Mo2SSe3 (space group Pmm2), neutral Mo vacancy (site 4 of 4), 48-atom cell by HLE17 → net spin moment of the cell 4.008 μB, largest spin moment on one atom 0.485 μB
MnFe6Ge6 (space group No. 191), Ga_Ge center (site 1 of 3), 5.56% Ga by PBEsol+DMFT → largest lasting moment of a d shell in the paramagnet 3.487 μB, largest instantaneous moment of a d shell 3.642 μB
Zr3CoSi2 (space group Pnma), (001) surface, 10.3 Å film by GAM → work function 3.84 eV
(100) Co4Ni surface (space group No. 12), 7.1 Å film by MS-PBEl → density of states within about 0.2 eV of the Fermi level 0.833 states/eV per atom, spin polarisation near the Fermi level -63.36 %, largest spin moment on one atom 1.902 μB